Simulation summary

Compound	Symmetry	Case	Method	Remark	Result	experiment
Sn₃PtSe₈	C2/m, no. 12	two-dimensional crystal, 1 layer thick	HSE06@PBE	-	electron affinity 4.78 eV	-
Ta₂N (tantalum heminitride)	P-3m1, no. 164	(10-10)-oriented surface, 10.8 Å thick	DFT-PBE	-	mean distance to the nearest neighbour 2.135 Å; distance between the film's outermost nuclei 9.348 Å; shortest distance between two atoms 2.061 Å	-
GaBO2S	Ima2	(010) surface, 13.5 Å film	DFT-PBEsol	-	electron affinity 5.08 eV	-
α-niobium hemicarbide (100)	Pnma, no. 62	21.7 Å thick	optB88-vdW	-	work function 3.47 eV	-
rock-salt YN	Fm-3m	(110) surface, 5.2 Å film	vdW-DF-C09	-	work function 2.46 eV	-
TiMoCo	Ima2	(010) surface, 8.8 Å film	DFT (LDA)	doubtful: it includes the strain energy of another functional's geometry	surface energy 3.22 J/m2	-
Ta₂WN₃ (10-10)	P-62m, no. 189	8.9 Å thick	DFT-PBE	doubtful: it includes the strain energy of another functional's geometry	surface energy 2.47 J/m2	-
MgSiN2	P3m1	neutral Mg vacancy, 36-atom cell, from the pure elements	SevenNet-0 (machine-learned potential)	-	formation energy 5.17 eV	-
NiAl₂ (010)	P2₁/m, no. 11	5.6 Å thick	PET-OMat-S (machine-learned potential)	-	surface energy 1.10 J/m2	-
rock-salt niobium(IV) carbide (001)	-	17.9 Å thick	DFT-PBEsol	doubtful: it includes the strain energy of another functional's geometry	surface energy 1.73 J/m2	NbC (Fm-3m): mean surface energy 2.35 J/m²
B11 TiCu (101)	-	8.3 Å thick	PET-OMAD-S (machine-learned potential)	-	surface energy 2.32 J/m2	-
HfZrN2	P-6m2	(11-20) surface, 4.7 Å film	PET-OMat-S (machine-learned potential)	-	surface energy 2.00 J/m2	-
MgZn₅O₆	P31m, no. 157	Al_Zn defect (site 2 of 2), 1 in every 15 substituted	DFT-PBE	-	lattice constant a 5.686 Å; lattice constant c 5.291 Å; mean distance from the doped site to its 4 nearest neighbours 1.815 Å; change in volume per atom -0.138 %	-
Li₃LaCSe (11-20)	P3m1, no. 156	10.1 Å thick	DFT-PBEsol	-	calculated band gap 0.99 eV	-
InGaSbBi	R3m, no. 160	-	DFT-PBEsol	-	bulk modulus 42 GPa	-
ordered Si₀.₅Ge₂.₅N₄	I-4, no. 82	V_Ge× defect (site 1 of 2), simulation box of 28 atoms	DFT-PBEsol	-	net spin moment of the cell 4 μB	-